First-principles data

Task: estimate the the RPA on formation and cohesion (on r2SCAN's orbitals) result for Co3Be2B (Cmmm) (remark: from ferromagnetic hcp Co).
Answer: formation energy by the RPA -0.25 eV per atom

Task: estimate the hybrid DFT (HSE06) result for NiSnBr<sub>6</sub> (P-31c, #163).
Answer: calculated least direct gap 2.96 eV and calculated band gap with spin-orbit coupling 2.87 eV

Q: What does hybrid DFT (HSE06) give for Ag<sub>2</sub>In<sub>2</sub>SeS<sub>3</sub> (C2, #5)?
A: The calculated least direct gap is 1.33 eV.

Q: What does isotropic Eliashberg theory in r2SCAN give for VCrB2 (Amm2)?
A: The superconducting temperature by isotropic Eliashberg theory is 2.1 K.

Q: What does G0W0's levels and their symmetry (from r2SCAN, with HSE06's spin-orbit coupling) give for RhGeAs (P2<sub>1</sub>/c, #14) (start: r²SCAN)?
A: The margin of the class by G0W0 is 0.08 eV and the inversion energy by G0W0 (negative if inverted) is 0.08 eV.

Q: What does DFT (r2SCAN) give for AgGaTe<sub>2</sub> (I-42d, #122) (remark: without LO-TO splitting)?
A: The highest zone-center phonon frequency is 201 cm⁻¹.

Task: estimate the r2SCAN+U result for Ba2NiUO6 (Fm-3m).
Answer: formation energy -2.94 eV per atom

Task: estimate the hybrid DFT (HSE06) result for CaZn<sub>4</sub>Se<sub>5</sub> (P3m1, #156).
Answer: volume 25.3 Å³ per atom

Task: estimate the DFT (r2SCAN) result for a (20-21)-oriented surface of MAX-phase Ti<sub>2</sub>GeC.
Answer: surface energy 1.99 J/m²

Q: What does DFT (r2SCAN) give for a (10-14)-oriented surface of CaTaN<sub>2</sub> (R-3m, #166)?
A: The surface energy is 0.98 J/m².

Task: estimate the G0W0@r2SCAN result for chalcopyrite BeSnAs2 (I-42d).
Answer: complexity factor of the electrons by G0W0 3.1, electron mass by G0W0, in the lightest direction 0.23 mₑ, electron mass by G0W0, in the heaviest direction 1.45 mₑ, assured complexity factor of the electrons by G0W0 3.1 and assured density-of-states mass of the electrons by G0W0 0.67 mₑ

Q: What does r2SCAN+rVV10 give for CsTl<sub>4</sub>Sb<sub>2</sub> (R-3m, #166)?
A: The density is 7.85 g/cm³, the energy above competing phases is 79 meV/atom, the cohesive energy is 2.38 eV/atom and the states at Fermi level is 0.47 per eV per atom.

Q: What does DFT (r2SCAN) give for TiTa3N4 (Pm-3m)?
A: The formation energy is -1.24 eV per atom.

Q: What does G0W0 with the Bethe-Salpeter equation (from r2SCAN) give for CaTe3O8 (C2/c)?
A: The energy of the lowest direct exciton by G0W0 and the Bethe-Salpeter equation is 3.86 eV and the calculated binding energy of the exciton that the optical gap counts is 0.51 eV.

Task: estimate the DFT (r2SCAN) result for Ti<sub>3</sub>Al<sub>2</sub>O (P4<sub>1</sub>32, #213).
Answer: net magnetic moment 0.00 μB per atom

Q: What does DFT (r2SCAN) give for a (2 1 1)-oriented surface of HfTaRe (Imma, #74)?
A: The work function is 3.94 eV.